Computed values

Compound & Symmetry & Case & Method & Remark & Result \\
\hline
InGaZnO4 (R3m) with Ce on 11.1% of the Ga sites (1.4×10²¹ cm⁻³) & - & crystal with Ga and Zn in separate layers, periodic array of neutral dopants, at the undoped r2SCAN lattice, no spin-orbit coupling & LAK on r2SCAN geometries & not checked against measurements; dopant states pin the Fermi level, so the carrier count is an estimate & mean energy of the third-lowest majority-spin Ce f level in the conduction band (above the valence band edge) 5.53 eV; bottom of the third-lowest majority-spin Ce f level in the conduction band (above the valence band edge) 5.51 eV; top of the third-lowest majority-spin Ce f level in the conduction band (above the valence band edge) 5.54 eV; filling of the third-lowest majority-spin Ce f level in the conduction band 0.0 %; share on Ce of the third-lowest majority-spin Ce f level in the conduction band 87 % \\
wurtzite GaN & P6$_{3}$mc & Be-on-Ga substitution, lowest-energy configuration for each charge state & HSE & not checked against measurements & ε(0/-1) − E$_{VBM}$ at ΔV/V = -1.5% (hydrostatic) 0.344 eV; ε(0/-1) − E$_{VBM}$ at ΔV/V = +1.5% (hydrostatic) 0.477 eV; ε(0/-1) − E$_{VBM}$ at -2% biaxial (001) strain 0.281 eV; ε(0/-1) − E$_{VBM}$ at +2% biaxial (001) strain 0.363 eV; defect level E(0/-1) − E$_{v}$, uniaxially stressed along [100] to -1% strain 0.354 eV; defect level E(0/-1) − E$_{v}$, uniaxially stressed along [100] to +1% strain 0.392 eV \\
reaction Ni(dmap)2(g) + 2 SiH4(g) → NiSi2(s) + 2 CH3N(CH3)CH2C(CH3)O(g) + 5 H2(g) & - & dmap: 1-dimethylamino-2-propoxide & optB88-vdW//rev-vdW-DF2 & this method missed its lab check, putting depositions too far uphill & reaction energy (electronic) 0.01 eV; Gibbs free energy of reaction at 200 °C and 1 bar partial pressure of each gas -3.26 eV; Gibbs free energy of reaction at 300 °C and 1 bar partial pressure of each gas -3.85 eV; Gibbs free energy of reaction at 400 °C and 1 bar partial pressure of each gas -4.45 eV \\
amorphous Al2O3 with 7.2 OH per nm² & - & reaction O-H* + AlMe3 → O-AlMe2* + CH4 (AlMe3 = trimethylaluminium), 1.11 nm² cell & ωB97M-V//r2SCAN+rVV10 & not checked against measurements; one patch of a glass that a learned potential made; the slab has a lower form & adsorbed-product state energy with respect to the isolated reactants -3.57 eV; E(separated products) − E(separated reactants) -3.35 eV; E$_{des}$ of the gaseous product 0.22 eV \\
amorphous In-Ga-Zn oxide (In:Ga:Zn = 5:1:6) & - & O atom (bonded to 3 In at 2.08 to 2.14 Å), defect-free, quenched sample 3 & HSE06 on r2SCAN geometries & such values missed their lab check; a learned potential made the glass & ¹⁷O C_Q 3.85 MHz \\
step in which adsorbed CHCHCHCHC and adsorbed O react to give adsorbed CCHCHCHC and adsorbed OH on Ru(10-11) & - & - & rev-vdW-DF2 & not checked against measurements & ΔE$_{rxn}$ (species adsorbed separately) 0.29 eV \\
the reaction Al(CH3)2Cl* → Al(CH3)2* + Cl* on Al-terminated γ-TiAl(110) precovered with 8.8 Cl per nm² & - & 1.37 nm² cell & harmonic transition-state theory on r2SCAN+rVV10//rev-vdW-DF2 & the same calculation in rev-vdW-DF2 missed its lab check on clean surfaces' barriers; the surface itself rearranges; the layer rearranges into a lower form than its reference; an adsorbed state may be short-lived; the barrier may be far too high, as the path may not begin at the reactant's lowest pose; counts from the reactant's rearranged layer; the search may have missed a lower arrangement of the layer; may include a further rebuilding of the surface; the layer is metastable; getting through the layer probably has a higher barrier; the slab's lower magnetic state isn't used; may be too fast, as any rise to the separated fragments isn't counted & log10(k$_{f}$/s⁻¹) at 200 °C -0.8; log10(k$_{f}$/s⁻¹) at 300 °C 1.0; log10(k$_{f}$/s⁻¹) at 400 °C 2.3 \\
amorphous In-Ga-Zn oxide (In:Ga:Zn = 1:4:1) & - & O atom (of a hydroxyl; neighbours Ga at 1.87 Å (which has 4 O), Ga at 2.11 Å (6 O), Ga at 2.22 Å (5 O); H at 1.008 Å; 1.01 Å from the defect) at an O vacancy holding two H (charge +2; as one H on metal and a hydroxyl; the missing O was bonded to 1 In and 2 Ga; nearest metals Ga at 1.6 Å, Ga at 2.0 Å, In at 2.6 Å, Ga at 3.2 Å and Ga at 3.3 Å) & r²SCAN & such values missed their lab check; a learned potential made the glass; the sign means little, as η is near 1 & ¹⁷O C_Q 4.19 MHz; asymmetry parameter η of the electric field gradient tensor 0.86 \\
gas-phase reaction PH2(OEt) → PH3 + MeCHO & - & - & PBE0-D3(BJ) & not checked against measurements & ΔH_298K for the reaction 63.2 kJ/mol; ΔS(298 K, 1 bar) for the reaction 160 J/(mol K) \\
bare Cu(111) & - & reaction HfCp(OMe)3 → Hf(OMe)3* + C5H5* (HfCp(OMe)3 = (cyclopentadienyl)trimethoxohafnium), 0.88 nm² cell & optB88-vdW//r2SCAN+rVV10 & r2SCAN+rVV10 missed its lab check on barriers; crowded by its periodic images & reaction barrier from the adsorbed state 0.84 eV; E$_{TS}$ relative to the separated reactants -0.21 eV \\
gas-phase ion-pair formation e⁻ + H2 → H⁺ + H⁻ + e⁻ & - & parent molecule: hydrogen & B2GP-PLYP-D3(BJ)//ωB97X-D3(BJ) & not checked against measurements & reaction threshold energy from thermochemistry at 0 K 17.41 eV \\
gas-phase dissociative electron attachment e⁻ + GaCl2(NEt2) → GaCl(NEt2)⁻ + Cl & - & - & PBE0-D3(BJ)//ωB97X-D3(BJ) & not checked against measurements & reaction threshold energy from thermochemistry at 0 K 2.03 eV \\
bond scission of adsorbed Mo(PF$_{3}$)$_{6}$ that gives Mo(PF$_{3}$)$_{5}$* and PF$_{3}$* on Si-terminated MoSi$_{2}$(112) with the tetragonal crystal structure & - & - & RPBE//rev-vdW-DF2 & this method puts whole depositions too far uphill & ΔE$_{rxn}$ (species adsorbed separately) 0.88 eV \\
Ca-doped polar orthorhombic Hf$_{0.5}$Zr$_{0.5}$O$_{2}$ (Pca2₁) with Ca on 6.25% of cation sites and charge-compensating vacancies on 3.12% of O sites & - & one Hf$_{15}$Zr$_{15}$Ca$_{2}$O$_{62}$ quasi-random supercell as a single-domain (111) film, equibiaxial strain of 0%, Voigt axes set with 1 on the long axis and 3 on the polarization vector counted from the fluorite structure & GGA-PBEsol & not checked against measurements & stiffness matrix element C44 78 GPa; stiffness matrix element C55 72 GPa; stiffness matrix element C66 102 GPa \\
an isolated pair of neutral V and I atoms & - & lowest electronic state found, relative to the separate atoms & scalar-relativistic ωB97M-V & not checked against measurements & interaction energy at a separation of 0.3 Å 7809.8 eV; interaction energy at a separation of 0.35 Å 5277.6 eV; interaction energy at a separation of 0.4 Å 3713.7 eV; interaction energy at a separation of 0.45 Å 2699.9 eV; interaction energy at a separation of 0.5 Å 1987.1 eV; interaction energy at a separation of 0.6 Å 1087.8 eV \\
gas-phase dissociative electron attachment e⁻ + S(OH)(OEt) → S(OEt) + OH⁻ & - & - & ωB97M-V//ωB97X-D3(BJ) & not checked against measurements & reaction threshold energy from thermochemistry at 0 K 1.44 eV \\